1. Hf(OMe)4 adsorbed on α-cristobalite SiO2(101) with 2.4 OSiMe3 and 2.4 OH per nm², coverage 0.61 per nm², intact: r²SCAN+rVV10 (remark: not checked against measurements; one of several forms of this termination; counts from the monomer, though the vapour can be largely dimers) adsorption energy (negative if bound) -0.95 eV
2. aniline adsorbed on hydroxylated α-Al2O3(0001), with 15.3 bridging OH per nm², coverage 0.73 per nm², intact: ωB97M-V//r²SCAN+rVV10 (remark: not checked against measurements) adsorption energy (negative if bound) -0.78 eV
3. HNMe2 adsorbed on bare TiN(111), ending in Ti, coverage 1.08 per nm², intact: vdW-DF2 (remark: the same calculation in r2SCAN+rVV10 missed its lab check; at best metastable, as a reacted form is lower in r2SCAN+rVV10) adsorption energy (negative if bound) -0.99 eV
4. Mo(110) with adsorbed CH₃F and no other surface species or termination layer, coverage 0.89 per nm², intact: r²SCAN+rVV10 (remark: this method missed its lab check) adsorption energy (negative if bound) -0.46 eV
5. AlMe2Cl adsorbed on bare rutile TiO2(110), coverage 0.87 per nm², intact: HSE06-D3//r²SCAN+rVV10 (remark: not checked against measurements; depends on the slab's thickness; counts from the monomer, though the vapour can be largely dimers) adsorption energy (negative if bound) -2.27 eV
6. pyridine adsorbed on bare monoclinic HfO2(-111), coverage 0.76 per nm², intact: rev-vdW-DF2//r²SCAN+rVV10 adsorption energy (negative if bound) -1.34 eV
7. GaMe3 adsorbed on β-Si3N4(0001) with 6.0 NH2 and 6.0 NH per nm², coverage 0.67 per nm², intact: r²SCAN+rVV10 (remark: not checked against measurements) adsorption energy (negative if bound) -1.07 eV
8. CF₄ on the hydroxylated (0001) surface of hexagonal La₂O₃ carrying 10.0 OH groups per nm², coverage 0.83 per nm², intact: rev-vdW-DF2//r²SCAN+rVV10 (remark: not checked against measurements; one of several forms of this termination; the surface is metastable, as it has a lower form) adsorption energy (negative if bound) -0.17 eV
9. C2H2 adsorbed on Si-terminated hexagonal MoSi2(10-11): optB88-vdW//rev-vdW-DF2 (remark: the same calculation in rev-vdW-DF2 missed its lab check) adsorption energy (negative if bound) -2.68 eV, formation energy (against CH4(g) and H2(g)) 1.75 eV
10. CH₃CH₂OH(ads) on Cu(111): rev-vdW-DF2 (remark: this method missed its lab check) adsorption energy (negative if bound) -0.48 eV, formation energy (against CH4(g), H2O(g) and H2(g)) 1.18 eV
11. Cl₂ on a free-standing MoS₂ monolayer, coverage 0.72 per nm², intact: RPBE-D3//r²SCAN+rVV10 (remark: not checked against measurements) adsorption energy (negative if bound) -0.24 eV
12. Si₂H₆ on Si(110) whose top Si atoms each carry one H, coverage 0.80 per nm², intact: r²SCAN+rVV10 (remark: not checked against measurements) adsorption energy (negative if bound) -0.22 eV
13. HBr adsorbed on Si-terminated NbSi2(10-12): rev-vdW-DF2 (remark: this method missed its lab check) adsorption energy (negative if bound) -0.26 eV
14. pyrrole adsorbed on diamond(100)-(2×1), with one H on each dimer atom, coverage 0.99 per nm², intact: rev-vdW-DF2//r²SCAN+rVV10 (remark: not checked against measurements) adsorption energy (negative if bound) -0.32 eV
15. HfCp2Me2 adsorbed on Si0.5Ge0.5(100)-(2×1), with one H on each dimer atom, coverage 0.82 per nm², intact: RPBE-D3//r²SCAN+rVV10 (remark: not checked against measurements; one random arrangement of the alloy) adsorption energy (negative if bound) -0.54 eV
16. adsorbed N₂H₄ on Ru(0001) with preadsorbed Cl at 6.9 atoms/nm², 1.02 nm² cell: rev-vdW-DF2 (remark: this method missed its lab check on clean surfaces) adsorption energy (negative if bound) -1.74 eV, change in adsorption energy from the clean surface (positive if weaker) 0.00 eV
17. ZnCl₂-adsorbed hydroxylated wurtzite ZnO(0001) slab with 5.6 bridging OH/nm², coverage 0.92 per nm², intact: rev-vdW-DF2//r²SCAN+rVV10 (remark: not checked against measurements; the slab has an unscreened polarization field; a bond of the surface opens) adsorption energy (negative if bound) -2.40 eV
18. Hf(OMe)4 adsorbed on 4H-SiC(0001), with one OH on each top Si atom, coverage 1.02 per nm², intact: r²SCAN+rVV10 (remark: not checked against measurements; an idealized termination; counts from the monomer, though the vapour can be largely dimers) adsorption energy (negative if bound) -1.88 eV
19. CH2CHOH adsorbed on Rh(111): r²SCAN+rVV10//rev-vdW-DF2 (remark: the same calculation in rev-vdW-DF2 missed its lab check; the slab's lower magnetic state isn't used) adsorption energy (negative if bound) -1.61 eV, formation energy (against CH4(g), H2O(g) and H2(g)) 1.67 eV
20. SiI₃N(C(CH₃)(NCH(CH₃)₂))(CH(CH₃)₂) on the silicon-terminated face of (111)-oriented NiSi₂: optB88-vdW//rev-vdW-DF2 (remark: the same calculation in rev-vdW-DF2 missed its lab check; a lower, chelated state may have been missed) adsorption energy (negative if bound) -0.58 eV, formation energy (against CH4(g), NH3(g), SiH4(g), HI(g) and H2(g)) 3.34 eV
21. HBr on hydroxylated monoclinic ZrO₂(1̄11) with 4.5 bridging OH per nm², coverage 0.75 per nm², intact: r²SCAN+rVV10 (remark: not checked against measurements; at best metastable, as a reacted form is lower in r2SCAN+rVV10) adsorption energy (negative if bound) -0.44 eV
22. Cl₂ on the fluorinated β-Ga₂O₃(010) surface carrying 2.9 terminal and 8.7 bridging F atoms per nm², coverage 0.73 per nm², intact: rev-vdW-DF2//r²SCAN+rVV10 (remark: not checked against measurements; the surface is metastable, as it has a lower form) adsorption energy (negative if bound) -0.53 eV
23. MoOI* on Si-terminated Mo₃Si(110): RPBE//rev-vdW-DF2 (remark: the same calculation in rev-vdW-DF2 missed its lab check) adsorption energy (negative if bound) -4.00 eV, formation energy (against Mo(s), HI(g), H2O(g) and H2(g)) -1.29 eV
24. SiMe4 adsorbed on bare amorphous InGaZnO4, coverage 0.86 per nm², intact: ωB97M-V//r²SCAN+rVV10 (remark: not checked against measurements; one small patch, and a learned potential made the glass) adsorption energy (negative if bound) -0.82 eV